First-principles data

Calculations on the reaction Pt(MeCp)(CH3)2* → Pt(CH3)2* + (MeCp)* on Pt(111) with harmonic transition-state theory on RPBE//rev-vdW-DF2 yield a log10 of the forward rate constant in s⁻¹ (200 °C) of 11.2, a log10 of the forward rate constant in s⁻¹ (300 °C) of 11.6, a log10 of the forward rate constant in s⁻¹ (400 °C) of 12.0 and a log10 of the backward rate constant in s⁻¹ (300 °C, per site at unit coverages) of 5.3.

Calculations on the dissociation of adsorbed CH3CH2CH3 to adsorbed CH3CH2CH2 and H on Sc/Si-terminated ScSi(010) (unit cell with c < a < b) with harmonic transition-state theory on RPBE//rev-vdW-DF2 (remark: the program warned about an electronic state; the reactant is unbound in this method, so this means little) yield a log10 of the forward rate constant in s⁻¹ (200 °C) of 0.1, a log10 of the forward rate constant in s⁻¹ (300 °C) of 2.3 and a log10 of the forward rate constant in s⁻¹ (400 °C) of 3.9.

Calculations on the reaction CH2C* → CH2* + C* on Si-terminated NbSi2(10-12) with harmonic transition-state theory on r2SCAN+rVV10//rev-vdW-DF2 (remark: the same calculation in rev-vdW-DF2 missed its lab check on barriers) yield a log10 of the forward rate constant in s⁻¹ (200 °C) of 0.1, a log10 of the forward rate constant in s⁻¹ (300 °C) of 2.3, a log10 of the forward rate constant in s⁻¹ (400 °C) of 3.9 and a log10 of the backward rate constant in s⁻¹ (300 °C, per site at unit coverages) of 4.9.

Calculations on cleavage of hydrogen from surface-bound CH3OH, with CH3O and H both staying adsorbed, on Mo5Si3(110) terminated by silicon with harmonic transition-state theory on RPBE//rev-vdW-DF2 yield a log10 of the forward rate constant in s⁻¹ (200 °C) of 8.8, a log10 of the forward rate constant in s⁻¹ (300 °C) of 9.4, a log10 of the forward rate constant in s⁻¹ (400 °C) of 9.9, a log10 of the backward rate constant in s⁻¹ (300 °C, per site at unit coverages) of -0.6 and a log10 of the reaction probability per collision from the gas (300 °C) of -8.3.

Calculations on SiCl2CH3(ads) → SiClCH3(ads) + Cl(ads) on Si-terminated PtSi(011) (axes b < a < c) with harmonic transition-state theory on RPBE//rev-vdW-DF2 yield a log10 of the forward rate constant in s⁻¹ (200 °C) of 5.0, a log10 of the forward rate constant in s⁻¹ (300 °C) of 6.3, a log10 of the forward rate constant in s⁻¹ (400 °C) of 7.3 and a log10 of the backward rate constant in s⁻¹ (300 °C, per site at unit coverages) of 5.8.

With harmonic transition-state theory on optB88-vdW//rev-vdW-DF2, we obtain for AlClF* ⟶ AlCl* + F* at the Al-terminated (110) facet of γ-phase TiAl (remark: the same calculation in rev-vdW-DF2 missed its lab check on barriers) a log10 of the forward rate constant in s⁻¹ (200 °C) of 7.2, a log10 of the forward rate constant in s⁻¹ (300 °C) of 8.2, a log10 of the forward rate constant in s⁻¹ (400 °C) of 8.9 and a log10 of the backward rate constant in s⁻¹ (300 °C, per site at unit coverages) of 11.1.

Calculations on the TiSi(210) surface reaction SiCl2I* → SiClI* + Cl* (Si-terminated slab, cell edges b < c < a) with harmonic transition-state theory on optB88-vdW//rev-vdW-DF2 (remark: the same calculation in rev-vdW-DF2 missed its lab check on barriers) yield a log10 of the forward rate constant in s⁻¹ (200 °C) of 11.5, a log10 of the forward rate constant in s⁻¹ (300 °C) of 11.7, a log10 of the forward rate constant in s⁻¹ (400 °C) of 11.9 and a log10 of the backward rate constant in s⁻¹ (300 °C, per site at unit coverages) of 9.7.

Calculations on the reaction Ru(acac)2(CO)2* → Ru(acac)2(CO)* + CO* on Al-terminated RuAl(100) (acac: acetylacetonate) with harmonic transition-state theory on optB88-vdW//rev-vdW-DF2 (remark: the same calculation in rev-vdW-DF2 missed its lab check on barriers; the barrier may be far too high, as the path may not begin at the reactant's lowest pose) yield a log10 of the forward rate constant in s⁻¹ (200 °C) of -4.7, a log10 of the forward rate constant in s⁻¹ (300 °C) of -1.4, a log10 of the forward rate constant in s⁻¹ (400 °C) of 0.9, a log10 of the backward rate constant in s⁻¹ (300 °C, per site at unit coverages) of -13.2 and a log10 of the reaction probability per collision from the gas (300 °C) of 0.0.

With harmonic transition-state theory on rev-vdW-DF2, we obtain for cleavage of the Al–CH3CH(CH2)CH3 bond in adsorbed Al(CH3CH(CH2)CH3)Cl2, yielding AlCl2* + CH3CH(CH2)CH3*, on Al/Ni-terminated NiAl(110) (remark: this method missed its lab check on barriers) a log10 of the forward rate constant in s⁻¹ (200 °C) of 5.1, a log10 of the forward rate constant in s⁻¹ (300 °C) of 6.5, a log10 of the forward rate constant in s⁻¹ (400 °C) of 7.4, a log10 of the backward rate constant in s⁻¹ (300 °C, per site at unit coverages) of 10.5 and a log10 of the reaction probability per collision from the gas (300 °C) of 0.0.

With harmonic transition-state theory on optB88-vdW//rev-vdW-DF2, we obtain for dissociation of adsorbed SiI3CH3 into SiI2CH3* and I* on Si-terminated t-MoSi2(112) (tetragonal) (remark: the same calculation in rev-vdW-DF2 missed its lab check on barriers) a log10 of the forward rate constant in s⁻¹ (200 °C) of 10.2, a log10 of the forward rate constant in s⁻¹ (300 °C) of 10.7, a log10 of the forward rate constant in s⁻¹ (400 °C) of 11.1, a log10 of the backward rate constant in s⁻¹ (300 °C, per site at unit coverages) of -2.5 and a log10 of the reaction probability per collision from the gas (300 °C) of -0.1.

With harmonic transition-state theory on optB88-vdW//rev-vdW-DF2, we obtain for the surface step TiCl4* + AlCl3* → AlCl4* + TiCl3* on the aluminum-terminated (110) face of Al3Ti (remark: the same calculation in rev-vdW-DF2 missed its lab check on barriers; the program warned about an electronic state; close to its periodic image, so may depend on the cell's size; only an estimate, as no saddle converged) a log10 of the forward rate constant in s⁻¹ (200 °C, per site at unit coverages) of -0.3, a log10 of the forward rate constant in s⁻¹ (300 °C, per site at unit coverages) of 2.1, a log10 of the forward rate constant in s⁻¹ (400 °C, per site at unit coverages) of 3.7 and a log10 of the backward rate constant in s⁻¹ (300 °C, per site at unit coverages) of 8.0.

With harmonic transition-state theory on optB88-vdW//rev-vdW-DF2, we obtain for the reaction Ti(N(CH3)2)2* → Ti(CH3NCH2)(N(CH3)2)* + H* on Si/Ti-terminated C54-TiSi2(131) (axes a < b < c) (remark: the same calculation in rev-vdW-DF2 missed its lab check on barriers) a log10 of the forward rate constant in s⁻¹ (200 °C) of 7.4, a log10 of the forward rate constant in s⁻¹ (300 °C) of 8.2, a log10 of the forward rate constant in s⁻¹ (400 °C) of 8.8 and a log10 of the backward rate constant in s⁻¹ (300 °C, per site at unit coverages) of 8.5.

Calculations on *AlHCl2 → *AlHCl + *Cl over Mo(110) with harmonic transition-state theory on RPBE//rev-vdW-DF2 (remark: no saddle was found on the path) yield a log10 of the forward rate constant in s⁻¹ (200 °C) of 13.0, a log10 of the forward rate constant in s⁻¹ (300 °C) of 13.1, a log10 of the forward rate constant in s⁻¹ (400 °C) of 13.1, a log10 of the backward rate constant in s⁻¹ (300 °C, per site at unit coverages) of 6.0 and a log10 of the reaction probability per collision from the gas (300 °C) of 0.0.

With harmonic transition-state theory on rev-vdW-DF2, we obtain for the reaction RhH(PF3)3* → RhH(PF3)2* + PF3* on Si-terminated MnP-type RhSi(011) (axes b < a < c) (remark: this method missed its lab check on barriers) a log10 of the forward rate constant in s⁻¹ (200 °C) of 8.8, a log10 of the forward rate constant in s⁻¹ (300 °C) of 9.4, a log10 of the forward rate constant in s⁻¹ (400 °C) of 9.8 and a log10 of the backward rate constant in s⁻¹ (300 °C, per site at unit coverages) of 4.6.

Calculations on the reaction Mo(CH3NCH2)* → Mo* + CH3NCH2* on Mo/N-terminated β-Mo2N(001) with harmonic transition-state theory on RPBE//rev-vdW-DF2 (remark: the barrier may be too low, as DFT didn't follow the whole path) yield a log10 of the forward rate constant in s⁻¹ (200 °C) of 6.7, a log10 of the forward rate constant in s⁻¹ (300 °C) of 7.9, a log10 of the forward rate constant in s⁻¹ (400 °C) of 8.8 and a log10 of the backward rate constant in s⁻¹ (300 °C, per site at unit coverages) of 8.5.

Calculations on the reaction IrCp(CO)2* + H* → Ir(CO)2* + CpH* on Ir(211) with harmonic transition-state theory on rev-vdW-DF2 (remark: this method missed its lab check on barriers; a pose with a barely broken bond is lower; the saddle is only one stage's, and another may be higher; DFT didn't follow the whole path) yield a log10 of the forward rate constant in s⁻¹ (200 °C, per site at unit coverages) of 2.0, a log10 of the forward rate constant in s⁻¹ (300 °C, per site at unit coverages) of 4.0 and a log10 of the forward rate constant in s⁻¹ (400 °C, per site at unit coverages) of 5.4.

With harmonic transition-state theory on r2SCAN+rVV10//rev-vdW-DF2, we obtain for SiClF3_ad → SiF3_ad + Cl_ad on δ-Ni2Si (100) (Ni-terminated, axes b < a < c) (remark: the same calculation in rev-vdW-DF2 missed its lab check on barriers) a log10 of the forward rate constant in s⁻¹ (200 °C) of 9.1, a log10 of the forward rate constant in s⁻¹ (300 °C) of 9.7, a log10 of the forward rate constant in s⁻¹ (400 °C) of 10.0, a log10 of the backward rate constant in s⁻¹ (300 °C, per site at unit coverages) of 1.5 and a log10 of the reaction probability per collision from the gas (300 °C) of -1.0.

Calculations on *CH2CC → *CHCC + *H over Ni(111) with harmonic transition-state theory on optB88-vdW//rev-vdW-DF2 (remark: the same calculation in rev-vdW-DF2 missed its lab check on barriers) yield a log10 of the forward rate constant in s⁻¹ (200 °C) of 3.5, a log10 of the forward rate constant in s⁻¹ (300 °C) of 5.1, a log10 of the forward rate constant in s⁻¹ (400 °C) of 6.3 and a log10 of the backward rate constant in s⁻¹ (300 °C, per site at unit coverages) of 6.4.

With harmonic transition-state theory on r2SCAN+rVV10//rev-vdW-DF2, we obtain for the reaction Sc(CH3NC(CH3)NCH2)Cp2* → ScCp2* + CH3NC(CH3)NCH2* on Al/Sc-terminated Al3Sc(111) (remark: the same calculation in rev-vdW-DF2 missed its lab check on barriers; the barrier may be far too high, as the path may not begin at the reactant's lowest pose) a log10 of the forward rate constant in s⁻¹ (200 °C) of 6.4, a log10 of the forward rate constant in s⁻¹ (300 °C) of 7.2, a log10 of the forward rate constant in s⁻¹ (400 °C) of 7.8 and a log10 of the backward rate constant in s⁻¹ (300 °C, per site at unit coverages) of 2.9.

Calculations on Ta(CH3)3Cl2* + H* → Ta(CH3)2Cl2* + CH4* on Si-terminated TaSi2(10-12) with harmonic transition-state theory on RPBE//rev-vdW-DF2 yield a log10 of the forward rate constant in s⁻¹ (200 °C, per site at unit coverages) of 6.5, a log10 of the forward rate constant in s⁻¹ (300 °C, per site at unit coverages) of 7.8 and a log10 of the forward rate constant in s⁻¹ (400 °C, per site at unit coverages) of 8.7.

Calculations on *CH3C(C)CH2 → *CH3C(C)CH + *H over Ru(10-15) with harmonic transition-state theory on RPBE//rev-vdW-DF2 yield a log10 of the forward rate constant in s⁻¹ (200 °C) of 11.2, a log10 of the forward rate constant in s⁻¹ (300 °C) of 11.6, a log10 of the forward rate constant in s⁻¹ (400 °C) of 11.9 and a log10 of the backward rate constant in s⁻¹ (300 °C, per site at unit coverages) of 7.0.

With harmonic transition-state theory on r2SCAN+rVV10//rev-vdW-DF2, we obtain for the reaction Co(cyclo[CCHCHCHCH])* → Co* + cyclo[CCHCHCHCH]* on Co/Si-terminated CoSi(100) (remark: the same calculation in rev-vdW-DF2 missed its lab check on barriers; the energy of spin polarization is rev-vdW-DF2's; no saddle was found on the path; the slab's lower magnetic state isn't used) a log10 of the forward rate constant in s⁻¹ (200 °C) of -9.6, a log10 of the forward rate constant in s⁻¹ (300 °C) of -5.3, a log10 of the forward rate constant in s⁻¹ (400 °C) of -2.3 and a log10 of the backward rate constant in s⁻¹ (300 °C, per site at unit coverages) of 8.1.

Calculations on *CH3C(O)NCH → *CH3C(O)NC + *H over Co(0001) with harmonic transition-state theory on optB88-vdW//rev-vdW-DF2 (remark: the same calculation in rev-vdW-DF2 missed its lab check on barriers) yield a log10 of the forward rate constant in s⁻¹ (200 °C) of 10.0, a log10 of the forward rate constant in s⁻¹ (300 °C) of 10.6, a log10 of the forward rate constant in s⁻¹ (400 °C) of 11.1 and a log10 of the backward rate constant in s⁻¹ (300 °C, per site at unit coverages) of 6.7.

With harmonic transition-state theory on RPBE//rev-vdW-DF2, we obtain for the dissociation of Al(CH3CH(CH2)CH3)2F* into Al(CH3CH(CH2)CH3)2* and F* on Al/Co-terminated CoAl(110) (remark: only an estimate, as no saddle converged) a log10 of the forward rate constant in s⁻¹ (200 °C) of 7.3, a log10 of the forward rate constant in s⁻¹ (300 °C) of 8.4, a log10 of the forward rate constant in s⁻¹ (400 °C) of 9.1, a log10 of the backward rate constant in s⁻¹ (300 °C, per site at unit coverages) of 12.2 and a log10 of the reaction probability per collision from the gas (300 °C) of -9.8.

With harmonic transition-state theory on rev-vdW-DF2, we obtain for the dissociation step *(CH3)2NNH2 → *N(CH3)2 + *NH2 on N/Rh(111) with 6.0 N atoms per nm² already on the surface (lateral cell area: 1.01 nm²) (remark: this method missed its lab check on clean surfaces' barriers; the layer has a lower arrangement that the search missed; the layer rearranges into a higher form than its reference, and a lower one may exist) a log10 of the forward rate constant in s⁻¹ (200 °C) of 7.9, a log10 of the forward rate constant in s⁻¹ (300 °C) of 9.0, a log10 of the forward rate constant in s⁻¹ (400 °C) of 9.9 and a log10 of the backward rate constant in s⁻¹ (300 °C, per site at unit coverages) of 5.1.

With harmonic transition-state theory on RPBE//rev-vdW-DF2, we obtain for the reaction CO* → C* + O* on N-terminated ε-TaN(10-11) a log10 of the forward rate constant in s⁻¹ (200 °C) of 5.1, a log10 of the forward rate constant in s⁻¹ (300 °C) of 6.5, a log10 of the forward rate constant in s⁻¹ (400 °C) of 7.5, a log10 of the backward rate constant in s⁻¹ (300 °C, per site at unit coverages) of -6.1 and a log10 of the reaction probability per collision from the gas (300 °C) of -0.4.

Calculations on the reaction AlH3(N(CH3)3)* → AlH3* + N(CH3)3* on Al/Ir-terminated IrAl(110) with harmonic transition-state theory on r2SCAN+rVV10//rev-vdW-DF2 (remark: the same calculation in rev-vdW-DF2 missed its lab check on barriers; it probably has a faster way to split) yield a log10 of the forward rate constant in s⁻¹ (200 °C) of 3.4, a log10 of the forward rate constant in s⁻¹ (300 °C) of 5.2, a log10 of the forward rate constant in s⁻¹ (400 °C) of 6.5 and a log10 of the reaction probability per collision from the gas (300 °C) of 0.0.

Calculations on the surface reaction SiFCH3_ads → CH3_ads + SiF_ads on NiSi2(111), Si termination with harmonic transition-state theory on RPBE//rev-vdW-DF2 yield a log10 of the forward rate constant in s⁻¹ (200 °C) of -1.3, a log10 of the forward rate constant in s⁻¹ (300 °C) of 1.1, a log10 of the forward rate constant in s⁻¹ (400 °C) of 2.8 and a log10 of the backward rate constant in s⁻¹ (300 °C, per site at unit coverages) of 0.5.

Calculations on the reaction H2* → 2 H* on Si-terminated CoSi2(111) with harmonic transition-state theory on rev-vdW-DF2 (remark: this method missed its lab check on barriers; the saddle is mainly another motion than the bond's breaking) yield a log10 of the forward rate constant in s⁻¹ (200 °C) of 5.0, a log10 of the forward rate constant in s⁻¹ (300 °C) of 6.0, a log10 of the forward rate constant in s⁻¹ (400 °C) of 6.7, a log10 of the backward rate constant in s⁻¹ (300 °C, per site at unit coverages) of 3.9 and a log10 of the reaction probability per collision from the gas (300 °C) of -5.2.

Calculations on the reaction CH2* → CH* + H* on Si-terminated ZrSi2(021) (axes c < a < b) with harmonic transition-state theory on rev-vdW-DF2 (remark: this method missed its lab check on barriers) yield a log10 of the forward rate constant in s⁻¹ (200 °C) of 6.0, a log10 of the forward rate constant in s⁻¹ (300 °C) of 7.2, a log10 of the forward rate constant in s⁻¹ (400 °C) of 8.0 and a log10 of the backward rate constant in s⁻¹ (300 °C, per site at unit coverages) of 3.3.

With harmonic transition-state theory on RPBE//rev-vdW-DF2, we obtain for the reaction W(CH3)Cl4* + H* → WCl4* + CH4* on W(110) (remark: the path may rise further; only an estimate, as no saddle converged) a log10 of the forward rate constant in s⁻¹ (200 °C, per site at unit coverages) of -1.8, a log10 of the forward rate constant in s⁻¹ (300 °C, per site at unit coverages) of 0.8, a log10 of the forward rate constant in s⁻¹ (400 °C, per site at unit coverages) of 2.7 and a log10 of the backward rate constant in s⁻¹ (300 °C, per site at unit coverages) of -2.2.